First-principles data

According to r2SCAN+D4, In2Ga3AlSb4As2 (Cm) (remark: doubtful: it includes the strain energy of another functional's geometry) has a mixing enthalpy with respect to Cm In$_{2}$Ga$_{3}$AlAs$_{6}$ and Cm In$_{2}$Ga$_{3}$AlSb$_{6}$ of 33.61 meV/atom.